Computed values

At the rev-vdW-DF2 level, GeCl2 on the bare copper (111) surface (coverage 1.14 per nm², reacted: split into Ge (on Cu) and 2 × Cl (on Cu), 2 Ge-Cl bonds opened) (remark: the same calculation in r2SCAN+rVV10 missed its lab check; other products may be lower) shows a ΔE_ads, reactive, from the gas phase (exothermic < 0) of -2.01 eV.